According to PBEsol, the (010) surface of PdNiGe2 (P21/m) (5.3 Å film) has a calculated band gap of 0.0 eV. According to PBEsol, In3Sc2(100) surface (P4/m, #83) (3.5 Å thick) has a calculated band gap of 0.0 eV. According to HSE06, BeCdSe2(010) surface (Pmc21, #26) (7.0 Å thick) has a calculated band gap of 2.8 eV. According to HSE12s, CaMgY2(110) surface (P4/mmm, #123) (10.6 Å thick) has a calculated band gap of 0.0 eV. According to PBEsol+D3(BJ), the (010) surface of SiGeO4 (Cmmm) (6.1 Å film) has a calculated band gap of 2.4 eV. According to HSE06, ZrNi2In5 (I4/mmm) has a calculated band gap of 0.0 eV. According to PBEsol, Al4FeY(001) surface (Pmma, #51) (6.7 Å thick) has a calculated band gap of 0.0 eV. At the r2SCAN+SOC level, ZrNbTaAu2 (Cmcm) shows a calculated band gap of 0.0 eV. At the r2SCAN level, a film with its surfaces parallel to the (001) planes of Nb8TaTi2 (ca. 12 Å thick, in the ordered crystal's own setting) shows a calculated band gap of 0.0 eV. At the HSE12 level, H6Mg2Ru(111) surface (Fm-3m, #225) (11.4 Å thick) shows a calculated band gap of 5.0 eV. At the HSE06 level, PuPd2 (Fd-3m) shows a calculated band gap of 0.0 eV. At the PBEsol level, a film with its surfaces parallel to the (100) planes of BiHfMg (t_film ≈ 11 Å, surface ∥ parent {110}_tet, Cd replacing the outermost Mg) shows a calculated band gap of 0.0 eV. According to PBEsol, ClH2O2Tb(010) surface (P21/m, #11) (3.6 Å thick) (remark: not the ground state; doubtful: the cells may differ in a second way, such as a distortion that only some of them made, so their differences needn't come from the stated change) has a calculated band gap of 0.2 eV. At the r2SCAN level, a film with its surfaces parallel to the (001) planes of Fe4Sn6Y (ca. 9 Å thick, in the ordered crystal's own setting) shows a calculated band gap of 0.0 eV. At the HSE12 level, Co2Hf3Sc2 (P-1, #2) shows a calculated band gap of 0.0 eV. According to HSEsol, CPbZr2 MAX phase(11-20) surface (6.7 Å thick) has a calculated band gap of 0.0 eV.